Computed values

PBE+D3 predicts that AlB3N4 (No. 44) (at 6 GPa) (remark: doubtful) has a hole mass (harmonic mean over directions) of 1.201 m_e.

DFT-PBEsol predicts that corundum-type In2O3 (No. 167) (-2.4% biaxial strain in the (0001) plane) has a strain normal to the (0001) plane of 2.702 %.

LAK gives ordered NiGe0.25Si0.75 (No. 6) (remark: doubtful: it includes the strain energy of another functional's geometry) a formation energy of -0.27 eV/atom.

DFT-r2SCAN predicts that YScGa2N4 (yttrium scandium gallium nitride) (No. 82) has a hole mass (harmonic mean over directions) of 1.919 m_e.